Simulation summary

crystal & symmetry & case & theory & result \\
\hline
Ba3Sr3As4P2 & P-62m & La substituting for Ba, 1 in 9 & BLYP & calculated widest DOS gap near the Fermi level E$_F$ 0.296 eV; calculated energy gap between occupied and unoccupied states 0.000 eV \\
low-cristobalite beryllium difluoride & - & neutral fluorine-site vacancy, 48 atoms per supercell & DSH & calculated widest DOS gap near the Fermi level E$_F$ 7.815 eV; calculated energy gap between occupied and unoccupied states 6.701 eV; total magnetic moment per cell 1 Bohr magnetons; largest on-site spin moment 0.062 Bohr magnetons \\